Calculated properties

## Y3PS2 (#12), ordered C2/m structure
optB88-vdW results
remark: doubtful: it includes the strain energy of another functional's geometry
energy per atom referenced to the Immm atomic arrangement: 0.606 meV/atom